DFT results

## orthorhombic Cu2SO (space group Fmmm, #69)
DFT-LDA results
remark: doubtful: the cell and its end members may not have kept one structure
energy of mixing from CuO and CuS in the P42/mmc structure: 99.37 meV/atom